* As in place of one Ru atom 4.2 Å below the Al/Ru-terminated RuAl(110) surface: rev-vdW-DF2 perpendicular height of arsenic measured from the outermost atoms of the clean surface -4.01 angstrom, displacement Δr of As from its nominal lattice site 0.21 angstrom, distance from the arsenic atom to its nearest aluminum neighbor 2.65 angstrom, distance from the arsenic atom to its nearest ruthenium neighbor 2.73 angstrom, atoms-in-molecules (AIM) charge of arsenic -0.92 e, largest atomic displacement in the host lattice 0.26 angstrom
* As in place of one Si atom in the top plane of the Si-terminated hexagonal MoSi2(10-11) surface: rev-vdW-DF2 perpendicular height of arsenic measured from the outermost atoms of the clean surface 0.11 angstrom, displacement Δr of As from its nominal lattice site 0.13 angstrom, distance from the arsenic atom to its nearest silicon neighbor 2.44 angstrom, distance from the arsenic atom to its nearest molybdenum neighbor 2.68 angstrom, atoms-in-molecules (AIM) charge of arsenic -0.41 e, largest atomic displacement in the host lattice 0.09 angstrom
* As in place of one Sc atom 4.9 Å below the Al/Sc-terminated Al3Sc(111) surface, As relaxes off the site: rev-vdW-DF2 perpendicular height of arsenic measured from the outermost atoms of the clean surface -4.33 angstrom, displacement Δr of As from its nominal lattice site 0.83 angstrom, distance from the arsenic atom to its nearest aluminum neighbor 2.52 angstrom, atoms-in-molecules (AIM) charge of arsenic -1.82 e, largest atomic displacement in the host lattice 0.23 angstrom
* As in place of one Rh atom in the top plane of the stepped Rh(211) surface: rev-vdW-DF2 perpendicular height of arsenic measured from the outermost atoms of the clean surface -0.04 angstrom, displacement Δr of As from its nominal lattice site 0.04 angstrom, distance from the arsenic atom to its nearest rhodium neighbor 2.58 angstrom, atoms-in-molecules (AIM) charge of arsenic 0.07 e, largest atomic displacement in the host lattice 0.04 angstrom
* As in place of one Cu atom in the top plane of the Cu(111) surface: rev-vdW-DF2 perpendicular height of arsenic measured from the outermost atoms of the clean surface 0.31 angstrom, displacement Δr of As from its nominal lattice site 0.31 angstrom, distance from the arsenic atom to its nearest copper neighbor 2.58 angstrom, atoms-in-molecules (AIM) charge of arsenic -0.30 e, largest atomic displacement in the host lattice 0.04 angstrom
* single As-for-Si substitution 3.0 Å under the mixed Co–Si termination of CoSi(100): rev-vdW-DF2 perpendicular height of arsenic measured from the outermost atoms of the clean surface -2.94 angstrom, displacement Δr of As from its nominal lattice site 0.04 angstrom, distance from the arsenic atom to its nearest cobalt neighbor 2.31 angstrom, distance from the arsenic atom to its nearest silicon neighbor 2.76 angstrom, atoms-in-molecules (AIM) charge of arsenic -0.09 e, largest atomic displacement in the host lattice 0.15 angstrom
* As in place of one Ti atom 4.0 Å below the Al-terminated Al3Ti(110) surface, As relaxes off the site: rev-vdW-DF2 perpendicular height of arsenic measured from the outermost atoms of the clean surface -2.71 angstrom, displacement Δr of As from its nominal lattice site 1.32 angstrom, distance from the arsenic atom to its nearest aluminum neighbor 2.56 angstrom, distance from the arsenic atom to its nearest titanium neighbor 3.02 angstrom, atoms-in-molecules (AIM) charge of arsenic -1.52 e, largest atomic displacement in the host lattice 0.96 angstrom
* (112) slab of tetragonal WSi$_{2}$ with one As atom substituted at the W site 5.1 Å below its Si-terminated surface: rev-vdW-DF2 perpendicular height of arsenic measured from the outermost atoms of the clean surface -4.78 angstrom, displacement Δr of As from its nominal lattice site 0.36 angstrom, distance from the arsenic atom to its nearest silicon neighbor 2.55 angstrom, distance from the arsenic atom to its nearest tungsten neighbor 2.93 angstrom, atoms-in-molecules (AIM) charge of arsenic -0.25 e, largest atomic displacement in the host lattice 0.31 angstrom
* As in place of one Co atom 0.2 Å below the Al/Co-terminated CoAl(110) surface, As relaxes off the site: rev-vdW-DF2 perpendicular height of arsenic measured from the outermost atoms of the clean surface 1.57 angstrom, displacement Δr of As from its nominal lattice site 2.28 angstrom, distance from the arsenic atom to its nearest cobalt neighbor 2.25 angstrom, distance from the arsenic atom to its nearest aluminum neighbor 2.58 angstrom, atoms-in-molecules (AIM) charge of arsenic -0.77 e, largest atomic displacement in the host lattice 0.10 angstrom
* As in place of one Ti atom 2.8 Å below the Si/Ti-terminated C54-TiSi2(131) surface, axes a < b < c, As relaxes off the site: rev-vdW-DF2 (remark: metastable, as a structure with a displaced host atom lies lower) perpendicular height of arsenic measured from the outermost atoms of the clean surface -1.55 angstrom, displacement Δr of As from its nominal lattice site 1.43 angstrom, distance from the arsenic atom to its nearest titanium neighbor 2.43 angstrom, distance from the arsenic atom to its nearest silicon neighbor 2.45 angstrom, atoms-in-molecules (AIM) charge of arsenic -0.65 e, largest atomic displacement in the host lattice 1.11 angstrom
* single As-for-Si substitution 5.0 Å under the mixed Ni–Si termination of NiSi(010), lattice parameters b < a < c: rev-vdW-DF2 perpendicular height of arsenic measured from the outermost atoms of the clean surface -4.95 angstrom, displacement Δr of As from its nominal lattice site 0.04 angstrom, distance from the arsenic atom to its nearest nickel neighbor 2.31 angstrom, distance from the arsenic atom to its nearest silicon neighbor 2.74 angstrom, atoms-in-molecules (AIM) charge of arsenic -0.05 e, largest atomic displacement in the host lattice 0.09 angstrom
* As substituting for one Al atom at a depth of 2.4 Å in Al(111): rev-vdW-DF2 perpendicular height of arsenic measured from the outermost atoms of the clean surface -2.41 angstrom, displacement Δr of As from its nominal lattice site 0.02 angstrom, distance from the arsenic atom to its nearest aluminum neighbor 2.85 angstrom, atoms-in-molecules (AIM) charge of arsenic -1.30 e, largest atomic displacement in the host lattice 0.05 angstrom
* As substituting for one Pt atom at a depth of 2.3 Å in Pt(111): rev-vdW-DF2 perpendicular height of arsenic measured from the outermost atoms of the clean surface -1.83 angstrom, displacement Δr of As from its nominal lattice site 0.47 angstrom, distance from the arsenic atom to its nearest platinum neighbor 2.54 angstrom, atoms-in-molecules (AIM) charge of arsenic 0.64 e, largest atomic displacement in the host lattice 0.12 angstrom
* one arsenic atom incorporated in delta-phase Ni$_{2}$Si at the nickel lattice site 0.7 Å below the (100) surface terminated by nickel, unit cell with b < a < c, As leaves the site during geometry optimization: rev-vdW-DF2 perpendicular height of arsenic measured from the outermost atoms of the clean surface 0.52 angstrom, displacement Δr of As from its nominal lattice site 1.80 angstrom, distance from the arsenic atom to its nearest silicon neighbor 2.41 angstrom, distance from the arsenic atom to its nearest nickel neighbor 2.54 angstrom, atoms-in-molecules (AIM) charge of arsenic -0.28 e, largest atomic displacement in the host lattice 0.59 angstrom
* stepped Ru(10-15) with one Ru atom at a depth of 3.9 Å replaced by As: rev-vdW-DF2 perpendicular height of arsenic measured from the outermost atoms of the clean surface -3.87 angstrom, displacement Δr of As from its nominal lattice site 0.02 angstrom, distance from the arsenic atom to its nearest ruthenium neighbor 2.66 angstrom, atoms-in-molecules (AIM) charge of arsenic -0.04 e, largest atomic displacement in the host lattice 0.07 angstrom
* As substituting for one Si atom 4.2 Å beneath the Ru/Si-terminated (110) surface of CsCl-type RuSi: rev-vdW-DF2 perpendicular height of arsenic measured from the outermost atoms of the clean surface -4.19 angstrom, displacement Δr of As from its nominal lattice site 0.02 angstrom, distance from the arsenic atom to its nearest ruthenium neighbor 2.50 angstrom, distance from the arsenic atom to its nearest silicon neighbor 2.96 angstrom, atoms-in-molecules (AIM) charge of arsenic 0.17 e, largest atomic displacement in the host lattice 0.06 angstrom
* As_Al defect 2.2 Å beneath the Al/Ir-terminated (110) surface of IrAl: rev-vdW-DF2 perpendicular height of arsenic measured from the outermost atoms of the clean surface -2.11 angstrom, displacement Δr of As from its nominal lattice site 0.14 angstrom, distance from the arsenic atom to its nearest iridium neighbor 2.44 angstrom, atoms-in-molecules (AIM) charge of arsenic 0.38 e, largest atomic displacement in the host lattice 0.17 angstrom
* one As solute atom at a substitutional site 4.0 Å under the FM Ni(111) surface: rev-vdW-DF2 perpendicular height of arsenic measured from the outermost atoms of the clean surface -3.98 angstrom, displacement Δr of As from its nominal lattice site 0.03 angstrom, distance from the arsenic atom to its nearest nickel neighbor 2.48 angstrom, atoms-in-molecules (AIM) charge of arsenic -0.03 e, change in the slab's magnetic moment -2.4 μB, largest atomic displacement in the host lattice 0.06 angstrom
* As substituting for one Nb atom at a depth of 4.1 Å in Si-terminated NbSi$_{2}$(10-12): rev-vdW-DF2 (remark: metastable, as a structure with a displaced host atom lies lower) perpendicular height of arsenic measured from the outermost atoms of the clean surface -3.87 angstrom, displacement Δr of As from its nominal lattice site 0.71 angstrom, distance from the arsenic atom to its nearest silicon neighbor 2.49 angstrom, distance from the arsenic atom to its nearest niobium neighbor 2.71 angstrom, atoms-in-molecules (AIM) charge of arsenic -0.48 e, largest atomic displacement in the host lattice 0.41 angstrom
* one As atom in Ir(100) (substitutional site, top surface layer), As shifts off the site during geometry optimization: rev-vdW-DF2 (remark: the real surface reconstructs, unlike this one) perpendicular height of arsenic measured from the outermost atoms of the clean surface 1.45 angstrom, displacement Δr of As from its nominal lattice site 2.35 angstrom, distance from the arsenic atom to its nearest iridium neighbor 2.43 angstrom, atoms-in-molecules (AIM) charge of arsenic 0.25 e, largest atomic displacement in the host lattice 0.06 angstrom
* As substituting for one Ta atom at a depth of 0.8 Å in Si-terminated TaSi$_{2}$(10-12), As shifts off the site during geometry optimization: rev-vdW-DF2 perpendicular height of arsenic measured from the outermost atoms of the clean surface 0.87 angstrom, displacement Δr of As from its nominal lattice site 2.21 angstrom, distance from the arsenic atom to its nearest silicon neighbor 2.43 angstrom, distance from the arsenic atom to its nearest tantalum neighbor 2.76 angstrom, atoms-in-molecules (AIM) charge of arsenic -0.38 e, largest atomic displacement in the host lattice 0.80 angstrom
* As substituting for one Pt atom at a depth of 1.0 Å in Si-terminated PtSi(011), unit cell with b < a < c, As leaves the site during geometry optimization: rev-vdW-DF2 perpendicular height of arsenic measured from the outermost atoms of the clean surface 0.75 angstrom, displacement Δr of As from its nominal lattice site 2.00 angstrom, distance from the arsenic atom to its nearest silicon neighbor 2.42 angstrom, distance from the arsenic atom to its nearest platinum neighbor 2.63 angstrom, atoms-in-molecules (AIM) charge of arsenic -0.26 e, largest atomic displacement in the host lattice 1.14 angstrom
* substitutional As on the Rh site 0.8 Å below the Si-terminated (011) surface of MnP-type RhSi, unit cell with b < a < c, As leaves the site during geometry optimization: rev-vdW-DF2 (remark: metastable, as the impurity lies lower away from the site) perpendicular height of arsenic measured from the outermost atoms of the clean surface 0.75 angstrom, displacement Δr of As from its nominal lattice site 1.58 angstrom, distance from the arsenic atom to its nearest silicon neighbor 2.37 angstrom, distance from the arsenic atom to its nearest rhodium neighbor 2.77 angstrom, atoms-in-molecules (AIM) charge of arsenic -0.23 e, largest atomic displacement in the host lattice 0.52 angstrom